DFT results

With hybrid DFT (HSE06), we obtain for a phosphorus-for-carbon substitution neighboring a beryllium-for-silicon substitution (P<sub>C</sub>–Be<sub>Si</sub>) in 4H-SiC [P6<sub>3</sub>mc, hexagonal] (minimum-energy configuration at every charge state) (remark: the spin is unsure; a charge isn't stable at this strain; not checked against measurements) a strain-induced shift in formation energy under +2% in-plane biaxial strain on (001), q = +1, E<sub>F</sub> = E<sub>VBM</sub> of -178 meV.